First-principles data

Within r2SCAN shifted to the HSE06 gap, Ba$_8$In$_6$O$_{17}$ (barium indium oxide) [C2/m] is found to have a n(589 nm) at 44° from the a axis of 2.04, a refractive index at 589 nm for light polarized along b of 2.17 and a refractive index at 589 nm at 44° to the c axis of 2.20. Y$_4$GeAs$_2$S [P2/m] was studied in r2SCAN, where its real part of the dielectric function at 633 nm equals 6.8 and its absorptive part ε$_2$ of the complex permittivity for 633 nm light equals 9.0. Within r2SCAN, Np$_2$Ni$_2$In intermetallic [P4/mbm] is found to have a number of electrons in occupied 5s states per In atom of 1.0, a centroid of the occupied In 5s PDOS (E$_F$ = 0) of -5.81 eV, a number of electrons in occupied 5p states per In atom of 1.9 and a centroid of the occupied In 5p PDOS (E$_F$ = 0) of -2.30 eV. Within r2SCAN+rVV10, Rb2CdInBr5 [Cmc21] is found to have a Cd–Br nearest-neighbor distance of 2.66 Å, an In–Br nearest-neighbor distance of 3.00 Å and a Rb–Br nearest-neighbor distance of 3.32 Å.